{"compound": "Ca2Pd3Zn", "space_group": "R-3m, no. 166", "system": "point defect V_Ca (q = 0), simulation box of 24 atoms", "method": "optB88-vdW", "density of states within about 0.4 eV of the Fermi level [states/eV per atom]": 0.355}
{"compound": "YbCuBi", "space_group": "Cmc21", "method": "AM05", "density of states within about 0.4 eV of the Fermi level [states/eV per atom]": 0.103}
{"compound": "tetragonal HfO2", "system": "point defect Te_Hf, 1 out of 16", "method": "DFT (PBEsol)", "substitution energy [eV]": 8.22}
{"compound": "AuCu2", "space_group": "I4/mmm, no. 139", "system": "(110) surface, film 10.8 angstroms in thickness", "method": "N12", "calculated band gap [eV]": 0.00}
{"compound": "TeSe2", "space_group": "R-3m, no. 166", "method": "HISS", "calculated band gap [eV]": 0.66}
{"compound": "Ti4MnRh3", "space_group": "P4/mmm, no. 123", "system": "point defect Ru_Rh (next to 1 Mn, 5 Rh and 8 Ti), 1 out of 12", "method": "DFT (PBEsol)", "remark": "doubtful: the cells may differ in a second way, such as a distortion that only some of them made, so their differences needn't come from the stated change", "density of states within about 0.4 eV of the Fermi level [states/eV per atom]": 0.912}
{"compound": "In10N2As3PSb4", "space_group": "Pm, no. 6", "method": "DFT (r2SCAN)", "density of states within about 0.4 eV of the Fermi level [states/eV per atom]": 0.103}
{"compound": "IrNi3", "space_group": "P4/mmm, no. 123", "system": "point defect In_Ir, 1 out of 8", "method": "DFT (r2SCAN)", "substitution energy [eV]": -0.09}
{"compound": "Yb2Au3Sn2", "space_group": "C2/m, no. 12", "system": "point defect V_Sn (q = 0) (13-fold site), simulation box of 42 atoms", "method": "DFT (r2SCAN)", "remark": "doubtful: the average over energy may be far from the value at the Fermi level itself, and can even change the other way", "density of states within about 0.4 eV of the Fermi level [states/eV per atom]": 4.051}
{"compound": "In2SnSiO6", "space_group": "P31m, no. 157", "method": "DFT (r2SCAN)", "energy of formation [eV per atom]": -1.91}
{"compound": "AgCu5P", "space_group": "P4/mmm", "method": "DFT (r2SCAN)", "density of states within about 0.4 eV of the Fermi level [states/eV per atom]": 0.327}
{"compound": "CsRbPtC2", "space_group": "P3m1, no. 156", "system": "(11-20) surface, film 5.5 angstroms in thickness", "method": "HLE17", "ionization potential [eV]": 1.85}
{"compound": "CsK2YbP2O8", "space_group": "P-3m1, no. 164", "system": "point defect N_O (site 1 of 2), 1 out of 16", "method": "DFT (r2SCAN)", "lattice constant a [Å]": 5.607, "lattice constant c [Å]": 7.982, "mean distance from the doped site to its nearest neighbour [Å]": 1.607, "change in volume per atom [%]": 0.836}
{"compound": "rhombohedral Al4C3", "space_group": "R-3m", "system": "V substituting for Al (4-fold site), 1 in 36", "method": "hybrid DFT (HSE06)", "substitution energy [eV]": 0.81}
{"compound": "MoRuCoSi3", "space_group": "R3m, no. 160", "system": "point defect W_Mo (4-fold site), 1 out of 6", "method": "r²SCAN+rVV10", "density of states within about 0.4 eV of the Fermi level [states/eV per atom]": 0.328}
{"compound": "MgCdZnSe3", "space_group": "P3m1", "system": "(11-20) surface, 10.4 Å film", "method": "hybrid DFT (HSE06)", "calculated smallest direct gap [eV]": 2.703}
{"compound": "BaPt2Sb2", "space_group": "C2/m, no. 12", "system": "(110) surface, film 19.1 angstroms in thickness", "method": "HSE03", "calculated band gap [eV]": 0.00, "expt.": "bulk BaPt2Sb2 (monoclinic variant of CaBe2Ge2 type, C2/m): band gap = 0 eV (a metal, no gap)"}
{"compound": "HgZnTe2", "space_group": "Pmn21, no. 31", "method": "Stillinger-Weber (force field)", "volume [Å³ per atom]": 30.9}
{"compound": "Cs2TcF6", "space_group": "P-3m1, no. 164", "system": "(11-20) surface, film 9.3 angstroms in thickness", "method": "hybrid DFT (HSE06)", "calculated band gap [eV]": 0.00}
{"compound": "ScMo2Al4", "space_group": "I4/mmm, no. 139", "system": "(101) surface, film 16.5 angstroms in thickness", "method": "DFT (r2SCAN)", "mean distance to the nearest neighbour [Å]": 2.627, "distance between the film's outermost nuclei [Å]": 14.97, "shortest distance between two atoms [Å]": 2.465}
{"compound": "ZrPt2S2Se4", "space_group": "Cm, no. 8", "system": "sheet, 2 monolayers", "method": "HSE06+D3", "cleavage energy [J/m²]": 0.31}
{"compound": "ScInGa2O6", "space_group": "Cm, no. 8", "system": "point defect N_O (next to 3 Ga), 1 out of 18", "method": "hybrid DFT (HSE06)", "lattice constant a [Å]": 12.82, "lattice constant b [Å]": 3.202, "lattice constant c [Å]": 6.074, "mean distance from the doped site to its 3 nearest neighbours [Å]": 2.013, "change in volume per atom [%]": 1.007}
{"compound": "Cd2Hg4Zn6Te5Se7", "space_group": "C2, no. 5", "method": "MACE-MPA-0 (machine-learned potential)", "transverse speed of sound in a polycrystal [km/s]": 1.671, "elastic Debye temperature [K]": 180.6}
{"compound": "Ti6AlAs2", "space_group": "P-62m, no. 189", "system": "point defect Cd_Al, 16.7% Cd-doped", "method": "v2-sregTM", "density of states within about 0.4 eV of the Fermi level [states/eV per atom]": 0.648}